Computed values

Compound & Space group & System & Theory & Remark & Result \\
\hline
wurtzite CoO(0001) with 5.7 bridging OH per nm² (a model of cobalt's native oxide) & - & MoCl5 adsorbed on a full inhibitor layer of butanethiol (bound by BuSH + OH* → C4H9S* + H2O; 5.7 per nm²), less one molecule per cell,, 1.40 nm² cell, gas at 10 Pa & transition-state theory on HSE06-D3(BJ)//r²SCAN+rVV10 & not checked against measurements; it binds more strongly between the inhibitors; its electronic state is in doubt; rates may be too high at low temperature; the adsorbed precursor has a lower state, perhaps behind a barrier; the adsorbed precursor is ionized, so this holds only at about one per cell; with estimated vibrations & log10 of the equilibrium fractional coverage by the intact molecule at 400 °C, ignoring reactions -9.9 \\
rearranged form of hydroxylated hexagonal La2O3(0001), with OH, after replacing 0.8 OH per nm² by Br & - & reaction OH(surface) + 1/2 Br2(g) → Br(surface) + 1/2 O2(g) + 1/2 H2(g), 1.20 nm² cell & RPBE//r²SCAN+rVV10 & not checked against measurements & average reaction energy from zero to this coverage 0.74 eV \\
adsorbate-free Ru(0001) & - & band of the up-and-down vibration of H bonded to three Ru (one mode per cell) at the reacting site before the step Cl* + H* → HCl (earlier: HCl dissociates at a bond to H), supercell cross-section 1.0 nm² & rev-vdW-DF2 & such values missed their lab check in r2SCAN+rVV10 & harm. freq. 1103 cm^-1 \\
stepwise complex formation equilibrium [ZnCl$_{2}$(H$_{2}$O)$_{2}$] + Cl⁻ ⇌ [ZnCl$_{3}$(H$_{2}$O)]⁻ + H$_{2}$O in aqueous medium & - & - & PBE0-D3(BJ)/SMD//B3LYP-D4 with 12 explicit outer waters & the same calculation in ωB97M-V/SMD missed its lab check; the method's mean absolute error on like measurements is 2.2 log units & base-10 logarithm of the binding constant K at 25 °C -2.0 \\
one additional Li atom in an amorphous SiO$_{2}$ network carrying one OH group per six Si atoms & - & charge state q = +1, lowest-energy site per supercell, averaged over supercells & r²SCAN & the glass is a bond-switching model & QTAIM charge of Li 0.92 e; net spin moment 0 μB \\
beta-gallium sesquioxide & C2/m & point defect Mg$_{\mathrm{Ga}}$, Ga sublattice position coordinated by 6 O atoms, mean separation 2.00 Å, total spin magnetization 1 μB (charge state 0), 0 μB (charge state -1) & r²SCAN & the host also self-traps holes; this level is far from its measurements; from an extrapolated curve; such barriers missed their lab check, and real ones can be far lower & classical h⁺ capture barrier (CCD curve crossing, q$_{initial}$ = -1) 0.02 eV; Marcus barrier for hole capture in charge state -1 0.02 eV \\
fluorinated m-HfO$_{2}$($\bar{1}$11), F areal density 18.3 × 10¹⁴ cm⁻² & - & reaction HfCl3* + F* + SiCl4(g) → HfCl4* + SiFCl3(g) at a top Hf atom (originally bonded to already come out onto the surface, 6.3 Å from its site, and has 6 F), rebuilt surface, 1.31 nm² simulation cell & ωB97M-V//r²SCAN+rVV10 & not checked against measurements; a state may be metastable; includes a rearrangement of the surface; the surface has many rebuilt forms, and lower ones may exist; the surface is metastable, as it has a lower form & reaction energy of ligand uptake -0.01 eV \\
the gas-phase dissociative ionization e⁻ + Al(OEt) → Al⁺ + OEt + 2 e⁻ & - & - & r²SCAN-D4//ωB97X-D3(BJ) & not checked against measurements; a structure keeps a stray imaginary mode & 0 K thermochemical limit for the reaction 10.93 eV \\